First-principles data

Calculations on tetragonal Br2CsK2ORb (space group I4mm) with r2SCAN+rVV10 yield a conduction-band effective mass parallel to the ab plane of 0.40 mₑ and an effective mass of electrons along the crystallographic c axis of 0.44 mₑ.
With r²SCAN, we obtain for monoclinic B2C3Th3 (space group P2/m) an incompressibility of 126 GPa.
With r2SCAN+rVV10, we obtain for monoclinic C9H4FeN2O4 (space group P2_1/c) an E_hull of 190 meV/atom, a cohesive energy of the solid of 5.66 eV per atom and a ρ of 2.23 g/cm3.
Calculations on orthorhombic NbSe2Te6W3 (space group Pmm2) with r2SCAN+rVV10 yield an unscreened Drude plasma energy of 1.44 eV, a lowest bare plasma energy over all polarisations of 0.46 eV, an energy of the lowest-lying plasmon of 19.87 eV, an opaque-surface solar absorptance α_sol of 63 %, a visible light transmittance of a 10 nm film of 30 % and a width of the hyperbolic frequency range of 0.01 eV.
Calculations on tetragonal AuPdSn4 (space group P4/mmm) with r²SCAN yield an incompressibility of 80 GPa.
Calculations on La2CoPt3As4 (space group P-4m2) with r²SCAN yield a fractional change in magnetic moment per fractional change in volume of 0.70 and a bulk modulus (K) of 127 GPa.
With HSE, we obtain for C3H5N5 (space group P21/c) a calculated minimum direct band gap of 5.10 eV and a calculated band gap in the presence of spin-orbit coupling of 4.92 eV.
With r²SCAN, we obtain for SrAu11Ga (space group C2/m) (remark: metallic, and in good metals electrons carry most of the heat) a Pugh's ratio B/G of 6.14, a longitudinal sound velocity vL of 2.99 km/s, a shear sound velocity of 1.09 km/s, a mean sound velocity vm of 1.24 km/s, a characteristic Debye temperature Θ of 138 K and a κL,min of 0.40 W/m·K.
With r²SCAN, we obtain for orthorhombic Pd2Sc7Se2 (space group Imm2) (remark: metallic, and in good metals electrons carry most of the heat) a Pugh's ratio B/G of 2.19, a longitudinal sound velocity vL of 5.23 km/s, a shear sound velocity of 2.79 km/s, a mean sound velocity vm of 3.11 km/s, a characteristic Debye temperature Θ of 338 K and a κL,min of 0.80 W/m·K.
With r²SCAN, we obtain for monoclinic Cu4Mg3Y2 (space group C2/m) an Y 4d projected DOS at the Fermi level (states/eV per Y atom) of 1.10 and a Cu 3d projected DOS at the Fermi level (states/eV per Cu atom) of 0.074.
Calculations on tetragonal AcBaN4Np (space group I4mm) with r2SCAN shifted to the HSE06 gap+SOC yield a refractive index for 589 nm light polarised normal to the c axis of 3.24 and a refractive index along the c axis at 589 nm of 3.04.
With HSE, we obtain for triclinic vanadyl molybdate (space group P1) a calculated minimum direct band gap of 2.01 eV. In the lab, VMoO5 (P4/n) shows an optical gap of 0.9 eV (direct allowed extrapolation, lower of two edges, photoacoustic spectroscopy).
Calculations on orthorhombic magnesium silicon nitride (space group Pna2_1) with r²SCAN yield a hole effective mass along [001] of 0.95 mₑ, a hole eff. mass (b direction) of 2.0 mₑ and an a-axis hole effective mass of 3.2 mₑ.
Calculations on MgCrSi4O10 (space group P4/ncc) with r2SCAN+U yield a conduction-band effective mass parallel to the ab plane of 0.67 mₑ and an effective mass of electrons along the crystallographic c axis of 0.61 mₑ.
Calculations on ScZr3N (space group Pm-3m) with r²SCAN yield a mean Bader charge on scandium atoms of 1.17 e, a mean Bader charge on zirconium atoms of 0.34 e and a mean Bader charge on nitrogen atoms of -2.19 e.
With r2SCAN+U, we obtain for CaV2O4 (space group C2221) a stiffness coefficient c11 of 327 GPa, a stiffness coefficient c12 of 123 GPa, a stiffness coefficient c13 of 98.2 GPa, a stiffness coefficient c22 of 281 GPa, a stiffness coefficient c23 of 132 GPa and a stiffness coefficient c33 of 336 GPa.
Calculations on SrPtTe (space group P63/mmc) with r2SCAN+rVV10 yield an E_form of -1.22 eV per atom.
With r²SCAN, we obtain for rhombohedral Am4O14TiZr3 (space group R-3m) a magnetic polarization J of 0.95 T.
Calculations on NdCuSe2 (space group P21/c) with HSE (remark: 4f levels left out) yield a calculated VBM–CBM gap of 1.61 eV.
Calculations on tetragonal Mg2Zn3Zr (space group P4/mmm) with r²SCAN yield an unscreened Drude plasma energy of 4.67 eV, a lowest bare plasma energy over all polarisations of 3.55 eV, an energy of the lowest-lying plasmon of 14.04 eV, a LSPR quality factor −ε′/ε″ (λ = 633 nm) of 0.27, an opaque-surface solar absorptance α_sol of 33 % and a visible light transmittance of a 10 nm film of 19 %.
With r²SCAN, we obtain for VMoCr2 (space group P4/mmm) a CIELAB lightness L* of 82, a CIE 1976 a* coordinate of -2, a colour coordinate b* of 0.00 and a C* value in CIELAB color space of 2.
Calculations on cubic elemental bismuth (space group Im-3m) with r2SCAN+rVV10 (remark: metallic, and in good metals electrons carry most of the heat) yield a Pugh's ratio B/G of 3.46, a longitudinal sound velocity vL of 2.70 km/s, a shear sound velocity of 1.23 km/s, a mean sound velocity vm of 1.39 km/s, a characteristic Debye temperature Θ of 133 K and a κL,min of 0.29 W/m·K. Experiment gives Bi (R-3m) a longitudinal speed of sound of 2.18 km/s (plate (bulk) velocity), a transverse speed of sound of 1.1 km/s (293 K, isotropic solid) and a Debye temperature of 119 K (low-temperature value).
Calculations on tetragonal F8Li2UY (space group I-4) with r2SCAN+U yield a magnetic moment on the uranium atom of 2.53 μ_B.
Calculations on tetragonal Ag2InLa3 (space group P4/mmm) with r²SCAN yield a stiffness coefficient c11 of 68.4 GPa, a stiffness coefficient c12 of 39.8 GPa, a stiffness coefficient c13 of 47.9 GPa, a stiffness coefficient c33 of 67.5 GPa, a stiffness coefficient c44 of 23.2 GPa and a stiffness coefficient c66 of 29.0 GPa.
Calculations on monoclinic Br6Ca2Ce (space group C2/m) with r2SCAN+rVV10 yield a Bader volume averaged over Ca sites of 13.6 Å^3, a Bader volume averaged over Ce sites of 25.3 Å^3 and a Bader volume averaged over Br sites of 40.6 Å^3.
Calculations on Mn2V3W(PO4)6 (space group P1) with r2SCAN+U yield an E_hull of 18 meV/atom and a ρ of 3.75 g/cm3.
With r2SCAN+rVV10, we obtain for monoclinic CsGeRbSSe2 (space group C2/m) a mean Bader charge on cesium atoms of 0.81 e, a mean Bader charge on rubidium atoms of 0.82 e, a mean Bader charge on germanium atoms of 1.14 e, a mean Bader charge on selenium atoms of -0.86 e and a mean Bader charge on sulfur atoms of -1.05 e.
Calculations on hexagonal Al3Nb3NiSi2 (space group P-62m) with r²SCAN yield a nearest-neighbour bond length d(Ni–Al) of 2.40 Å, a nearest-neighbour bond length d(Al–Si) of 2.52 Å and a nearest-neighbour bond length d(Nb–Si) of 2.66 Å.
With r2SCAN+rVV10, we obtain for Cs2ZnPo2 (space group Ibam) a mean Bader charge on cesium atoms of 0.74 e, a mean Bader charge on zinc atoms of 0.44 e and a mean Bader charge on polonium atoms of -0.96 e.
With r2SCAN+U, we obtain for Ba4YPu3O12 (space group P-1) a volume of 16.7 Å^3/atom.
With r²SCAN, we obtain for hexagonal Mg4PdPtSi2 (space group P-6m2) an electronic density of states at the Fermi level N(EF) of 0.25 per eV per atom.
Calculations on cubic BaH6RbRh (space group F-43m) with r²SCAN yield an Eg (r2SCAN, no SOC) of 3.16 eV.